Computed values

alpha-cristobalite SiO2 (101) surface carrying 4.9 × 10¹⁴ single silanols/cm², band of the O-H stretch of weakly hydrogen-bonded OH bonded to Ga and Si (one mode per cell) at the reacting site before the step Ga-O-H* + HfCl4 → Ga-O-HfCl3* + HCl (earlier: GaMe3 binds at O-H and loses Me as CH4, then H2O replaces the grafted group's Me with OH, releasing CH4 (twice)), cell area 1.6 nm²
functional: rev-vdW-DF2
mean internuclear distance r of the bonds taking part in the stretch: 0.990 angstrom

hydrogen adatom on Si-terminated IrSi(011) (lattice axes b < a < c) bearing 7.6 preadsorbed Si atoms per square nanometre, surface cell area 1.57 nm²
functional: RPBE//rev-vdW-DF2
remark: the same calculation in rev-vdW-DF2 missed its lab check on clean surfaces
ΔE_form, H2(g) reference: -0.43 eV
adsorption energy relative to that on the clean surface (positive = destabilized): -0.20 eV

α-alumina (R-3c, #167), Re replacing Al, charge +2, spin 1, about C1 symmetry, nucleus: O with 1 Re at 1.88 Å and 3 Al at 1.89 to 2.12 Å, 1.88 Å from the atom with the most spin
functional: r2SCAN on HSE06 geometries
remark: in a test radical the isotropic part was over 25% off the all-electron value
isotropic part of the ¹⁷O hyperfine tensor: -4.86 MHz
anisotropic part b of the ¹⁷O hyperfine interaction (A∥ = a_iso + 2b): -5.91 MHz

oxidative attack by H2O2 on the Si–H bond of SiH(OH)2-H in water, concerted oxidation with 3 additional explicit waters, etchant concentration 1 mol L⁻¹
functional: PBE0-D3(BJ)/SMD//B3LYP-D4
remark: this method missed its lab check; the change with temperature is unreliable
log₁₀(k_TST/s⁻¹) per bond (80 °C, [etchant] = 1 M): -4.5

rutile TiO2 (P42/mnm), Ta on Ti's site, charge 0, spin 1/2, about C2v symmetry, nucleus: Ti with 6 O at 1.93 to 2.00 Å, 3.56 Å from the atom with the most spin, mean of 2 alike
functional: HSE06 hybrid DFT
remark: not checked against measurements; the defect's images may have set the spin's place
e²qQ/h of ⁴⁷Ti: -14.5 MHz
EFG asymmetry parameter η: 0.31

gallium arsenide, defect pair of Ga on the As site and O replacing As, charge 0, spin 1/2, about C1 symmetry, nucleus: Ga with 4 Ga at 2.37 to 2.50 Å, part of the defect and with the most spin
functional: DD-PBE0 on HSE06 geometries
remark: the isotropic part lacks core polarization
⁶⁹Ga isotropic hyperfine coupling: -37.0 MHz
dipolar hyperfine coupling T(⁶⁹Ga) (A∥ = A_iso + 2T): 71.3 MHz

protolysis of Ta(C5H5)(CO)4 with CH3OH in the gas phase, yielding Ta(CH3O)(CO)4 + CpH
functional: PBE0-D3(BJ)//ωB97X-D3(BJ)
remark: the same calculation in ωB97M-V missed its lab check on transition metals' reaction enthalpies
heat of reaction ΔH at 298 K: 111.7 kJ/mol

product complex of the gas-phase protolysis Co(EtCp)2 + N2H4 → Co(NH2NH)(EtCp) + EtCpH, doublet; EtCpH: 1-ethylcyclopentadiene
functional: ωB97X-D3(BJ)
H-C bond distance (bond that forms during the reaction): 1.11 angstrom
MBO of the H–C bond that forms in the reaction: 0.90

bare tetragonal W2N(001), of the β-Mo2N type, etch step *W + *NH2 + HF(g) → *W-F + NH3(g) (HF turning NH2 into NH3; once the site has reacted with 2 HF), 1.46 nm² surface cell
functional: r2SCAN+rVV10
remark: not checked against measurements; a better way to the gas may need less; the surface is metastable, as it has a lower form
energy of the desorbed gaseous product relative to its adsorbed state: 1.96 eV

ZnO(10-10) (wurtzite, clean surface), surface Zn atom (bonded to H and 2 O; 0.3 Å above the adsorbate-free surface's top heavy atom) beside reacted Si2H6 (split into H4Si2 (on O and Zn) and 2 × H (on Zn)), adsorption density 0.75 nm⁻²
functional: r2SCAN ΔSCF on r2SCAN+rVV10 geometries
remark: its lab check passed, but had no case like this; its calibration, in a metal, may not carry over; other products may be lower
Zn 2p3/2 core-level binding energy (CLBE, from the surface's pre-adsorption vacuum level, aligned to one measured peak): 1026.56 eV

surface reaction HI_ad → H_ad + I_ad on Rh(111) in the presence of 11.9 preadsorbed F per nm², surface cell area 1.01 nm²
functional: harmonic transition-state theory on r2SCAN+rVV10//rev-vdW-DF2
remark: the same calculation in rev-vdW-DF2 missed its lab check on clean surfaces' barriers; an adsorbed state may be short-lived; no saddle, as the path falls straight to the products; the slab's lower magnetic state isn't used
log10 k_fwd (s⁻¹) at 200 °C: 9.6
log10 k_fwd (s⁻¹) at 300 °C: 10.0
log10 k_fwd (s⁻¹) at 400 °C: 10.3

CH(a) → C(a) + H(a) over the Si/Ti-terminated Ti5Si3(0001) facet
functional: rev-vdW-DF2
remark: this method missed its lab check; the program warned about an electronic state
activation barrier relative to the adsorbed reactant: 0.83 eV

H-decorated O vacancy near the interface of amorphous La2O3 on amorphous SiO2, 2.4 Å into the a-La2O3 from interface 1
functional: HISS
remark: one site in one model; the glass itself may hold the carrier; includes a wider rearrangement of the stack; the same calculation in HSE06 missed its lab check
trap energy ET − EV for the 0/-1 transition, with respect to the a-La2O3 valence band: 4.71 eV

excess fluorine atom in a-Al60Ti40, in one cell, at the highest saddle of the easiest endless path, with nearby atoms Al 2.01, Al 2.04, Ti 2.06, Ti 2.26, Ti 2.30 Å away, without zero-point energy
functional: r2SCAN meta-GGA
remark: not checked against measurements; the chain of hops may not join up in DFT; for H in metallic glasses such barriers are mostly above the measured ones; a learned potential made the glass
activation energy for permeation per atom relative to F2 gas: -2.03 eV
Ea for diffusion: 1.67 eV

a-GaZnO (Ga:Zn = 1:1), Ga atom (bonded to 4 O at 1.84 to 1.89 Å) (the higher in coupling of 2 such), quenched structure 4, no defects
functional: r2SCAN with semicore states
remark: such values missed their lab check; a learned potential made the glass; the sign means little, as η is near 1
⁷¹Ga C_Q: 17.7 MHz

interstitial hydrogen in amorphous tin zinc oxide (Sn:Zn = 1:2), mean of the samples
functional: HSE06 (relaxed in HSE06) + transition-state theory with r2SCAN prefactors
remark: a learned potential made the glass; the activation energy is too high, to judge by measurements on In-Ga-Zn oxides
Arrhenius Ea of defect diffusivity D, charge +1, 100–400 °C: 1.12 eV

a-InGaZnO (In:Ga:Zn = 1:3:6), O atom (bonded to 4 Zn; 3.30 Å from the defect) at an O vacancy (charge 0; the missing O was bonded to 1 Ga and 3 Zn; nearest metals Zn at 1.7 Å, Zn at 1.7 Å, Zn at 1.9 Å, Ga at 2.1 Å and Ga at 3.3 Å)
functional: r2SCAN meta-GGA
remark: such values missed their lab check; a learned potential made the glass; the sign means little, as η is near 1
C_Q (e²qQ/h) of ¹⁷O: -2.35 MHz
EFG asymmetry parameter η: 0.99

otherwise clean InAs(110), reaction AsH2C(CH3)3(g) + CH3* → AsHC(CH3)3* + CH4(g) (exchange with a surface group; the molecule's H atom bonds to the surface group's C atom, and the rest of the molecule stays on the surface) at a surface In atom, a neighbouring As bears H, 1.57 nm² cell
functional: ωB97M-V//r2SCAN+rVV10
remark: not checked against measurements
activation energy from the adsorbed state: 1.34 eV
transition state energy with respect to the isolated reactants: 0.25 eV
reverse barrier height with respect to the products in their adsorbed state: 1.65 eV

amorphous Ga-Zn oxide (Ga:Zn = 1:2), O atom (bonded to 2 Ga; to 2 Ga and 1 Zn without the defect; 1.49 Å from the defect) at interstitial H (charge +1; as a hydroxyl; nearest metals Ga at 2.3 Å, Zn at 2.4 Å, Ga at 2.4 Å, Ga at 2.6 Å and Zn at 2.7 Å)
functional: r2SCAN meta-GGA
remark: such values missed their lab check; a learned potential made the glass
C_Q (e²qQ/h) of ¹⁷O: -3.70 MHz
EFG asymmetry parameter η: 0.55

a Ge dangling bond (backed by three O) with added Br near the interface of GeO2 on Ge(001), 3.6 Å into the amorphous GeO2 from interface 2
functional: HISS
remark: one site in one model; a nearby site is lower; a lower state of another sort isn't counted; the site was built around H, so may be tight; a lower structure may be missing; not checked against measurements
E_bind of Br (isolated-atom reference, positive = stable against loss of the atom), same charge 0 with and without the atom: 2.78 eV
binding energy Eb with respect to a free Br atom (EF at Ge mid-gap, Eb > 0 if bound): 2.78 eV

Mo(110) with one threefold-site O atom per two top-layer Mo atoms (2×1 periodicity), C atom (in C9H21O3Ti; bonded to 3 H and C; one of 6 alike) of reacted Ti(OiPr)4 (split into C9H21O3Ti (on Mo and O) and C3H7O (on Mo)), adsorption density 0.55 nm⁻²
functional: PBEsol ΔSCF on r2SCAN+rVV10 geometries
remark: not checked against measurements; other products may be lower
core-level C 1s binding-energy shift (relative to C bonded to 3 H and C in gaseous Ti(OiPr)4, after adding the adsorbate-free surface's work function): -0.38 eV

N/CoSi2(111) (Si-Co-Si trilayer termination) at 12.8 N nm⁻², from the clean surface, 1.10 nm² surface cell
functional: r2SCAN+rVV10
remark: a rebuilt layer, which a real surface needn't reach
Bader charge state (average net charge) of newly added N attached to 3 Si: -2.37 e
average N-Si distance for added N with 3 bonded Si neighbors: 1.749 angstrom

gaseous TiCpF2, name: (cyclopentadienyl)difluorotitanium
functional: G0W0@ωB97X-D3(BJ)//ωB97X-D3(BJ)
remark: not checked against measurements
ionisation energy of occupied level 7, counted from the highest, degenerate levels grouped: 14.0 eV
ionisation energy of occupied level 8, counted from the highest, degenerate levels grouped: 14.2 eV
ionisation energy of occupied level 9, counted from the highest, degenerate levels grouped: 14.2 eV
ionisation energy of occupied level 10, counted from the highest, degenerate levels grouped: 14.5 eV
ionisation energy of occupied level 11, counted from the highest, degenerate levels grouped: 14.8 eV
ionisation energy of occupied level 12, counted from the highest, degenerate levels grouped: 14.9 eV

hydroxylated (111) surface of bixbyite-type In2O3 with a bridging OH coverage of 3.4 nm⁻², surface In atom (bonded to 5 O, and to N of the adsorbate; 1.1 Å below the adsorbate-free surface's top heavy atom; one of 2 alike) beside the adsorbed product of the step O-H* + Ti(NMe2)4 → O-Ti(NMe2)3* + HNMe2, adsorption density 0.56 nm⁻²
functional: r2SCAN ΔSCF on r2SCAN+rVV10 geometries
remark: its lab check passed, but had no case like this; the product may have lower forms
In 3d5/2 BE shift from the substrate signal: -0.12 eV
In 3d5/2 BE shift from the substrate line (initial-state part only): -0.10 eV
core-hole screening contribution to the In 3d5/2 BE shift relative to the substrate signal: -0.02 eV

orthorhombic titanium disilicide (Cmcm, #63), Sn replacing Si, lowest of the nonequivalent sites, elemental-reference or zero-vacancy-energy bounds for the rich limits, equilibrium with other compounds disregarded
functional: r2SCAN meta-GGA
remark: not checked against measurements
solution energy of Sn under Ti-rich conditions, relative to bulk Sn: 0.58 eV
solution energy of Sn under Si-rich conditions, relative to bulk Sn: 1.28 eV

single-layer α-In2Se3-structured Ga2SeTe2 with atomic planes Te/Ga/Se/Ga/Te from the bottom up, in a form that is polar, but stacked as AbBaC, on the polar form's lattice
functional: r2SCAN meta-GGA
remark: not checked against measurements; the gap closes away from the polar form, so it's sensitive to the k-mesh; the polar form is unstable
energy relative to the polar phase: 19.17 meV per 5-atom cell

a-InGaZnO (In:Ga:Zn = 2:1:3), Ga atom (with a share of the trapped electrons; neighbours O at 1.88, 1.93 and 1.96 Å; nearest metal Zn at 2.65 Å; 1.74 Å from the defect) at an O vacancy holding one H (charge -1; as H on metal; the missing O was bonded to 1 In, 1 Ga and 1 Zn; nearest metals Zn at 1.7 Å, Ga at 1.7 Å, In at 2.3 Å, In at 2.8 Å and Zn at 3.2 Å)
functional: r2SCAN meta-GGA
remark: such values missed their lab check; a learned potential made the glass; it may ionize in a larger cell; metals trap two of the electrons, and in HSE06 such forms are almost never as stable as charge +1
⁷¹Ga C_Q: -20.8 MHz
EFG asymmetry parameter η: 0.59

a-InGaO (In:Ga = 1:2), O atom (bonded to 1 In and 2 Ga; 3.49 Å from the defect) at interstitial H (charge -1; as H on metal; nearest metals In at 1.8 Å, In at 2.0 Å, Ga at 2.7 Å, Ga at 2.9 Å and Ga at 3.0 Å)
functional: r2SCAN meta-GGA
remark: not checked against measurements; a learned potential made the glass; usually not the lowest form at this charge; without the cell's charged background, about 0.2 eV higher per unit of positive charge; with the core hole its sign may differ
initial-state chemical shift of the O 1s binding energy from its mean in the defect-free film: -0.16 eV
change in the atom's initial-state O 1s binding energy on introducing the defect: -0.55 eV

polar orthorhombic (Pca21) Hf0.75Zr0.25O2 with Mg on 6.25% of the cation sites and compensating vacancies on 3.12% of the O sites, σ = 0, single SQS configuration, Hf23Zr7Mg2O62
functional: DFT-LDA
remark: not checked against measurements
computed band-gap energy (counting any defect levels): 3.73 eV

m-hafnium oxide, defect pair of Ca replacing Hf and a vacant O site, at the O site with 3 Hf neighbors (average distance 2.08 Å), spin moment 0 μB in the 0 charge state and 1 μB in the -1 charge state, with the -1 charge state in a metastable structure
functional: HISS
remark: such barriers missed their lab check, and real ones can be far lower
non-radiative electron-capture barrier by Marcus theory, starting from charge state 0: 0.00 eV

clean (010)-oriented NiSi surface (Pnma convention, b shorter than a and c), I atom (bonded to Si, and to 2 Ni of the surface) of intact adsorbed SiI4, adsorption density 0.89 nm⁻²
functional: r2SCAN on r2SCAN+rVV10 geometries
remark: the thin slab distorts; the surface is metastable, as it has a lower form; partly dissociated, with a bond stretched by over 18%; at best metastable, as a reacted form is lower
net Bader charge of the iodine atom in the ground state: -0.31 e
final-state partial charge on I from Bader analysis, including the charge of the core hole: 0.03 e
gain in QTAIM electron population of the adsorbate due to the core hole (exaggerates the charge transfer): 0.74

a-GaZnO (Ga:Zn = 5:1), H atom (of a hydroxyl; nearest O at 1.019 and 1.48 Å; its O has Ga at 1.94 Å (which has 3 O), Ga at 2.03 Å (6 O), Zn at 2.10 Å (5 O)) at interstitial H (charge -1; as a hydroxyl; nearest metals Zn at 2.5 Å, Ga at 2.5 Å, Ga at 2.6 Å, Ga at 2.6 Å and Ga at 2.8 Å)
functional: r2SCAN meta-GGA
remark: such values missed their lab check, which had only other elements; a learned potential made the glass; metals trap two of the electrons
C_Q (e²qQ/h) of ²H: 0.149 MHz
EFG asymmetry parameter η: 0.05